Calculated properties

With r2SCAN+rVV10, we obtain for an atomically thin sheet of NiO$_2$ (#186) (3 monolayers) an ionization potential of 8.50 eV. With optB88-vdW, we obtain for a slab cut parallel to the (001) plane of NbZr$_4$C$_4$ (about 9 Å thick, orientation given in the ordered crystal's axes, with germanium in place of the outermost carbon) a work function of 4.67 eV. With DFT (r2SCAN), we obtain for the (100) Pt$_2$YSi surface (#62) (film 3.6 angstroms in thickness) a mean distance to the nearest neighbour of 2.525 Å, a distance between the film's outermost nuclei of 1.933 Å and a shortest distance between two atoms of 2.417 Å. With DFT (r2SCAN), we obtain for Al$_3$NiTi$_{12}$ (#123) a lattice constant a of 4.006 Å and a lattice constant c of 16.10 Å. With DFT (PBEsol), we obtain for a neutral In vacancy (site 5 of 5) in AlIn$_5$PSb$_5$ (#1) (simulation box of 36 atoms) a calculated gap between filled and empty levels of 0.000 eV. With hybrid DFT (HSE06), we obtain for S substituting for O (3-fold site) in Ca4Al6O13 (I-43m) (1 in 26) a calculated widest gap near the Fermi level of 4.864 eV and a calculated gap between filled and empty levels of 4.864 eV. With DFT (LDA), we obtain for the (001) surface of HfNbSn (I4/mmm) (7.6 Å film) a density of states within about 0.2 eV of the Fermi level of 0.620 states/eV per atom. Calculations on RuCoTa (#74) with OFR2 yield a density of states within about 0.4 eV of the Fermi level of 1.297 states/eV per atom.